DFT results

potassium lanthanum titanium oxide (KLaTi<sub>2</sub>O<sub>6</sub>) (C2/m), point defect N<sub>O</sub> (4-fold site), 1 in 18
functional: GGA-PBEsol
net μ<sub>spin</sub> per cell: 1 μ_B
maximum atom-resolved spin moment: 0.615 μ_B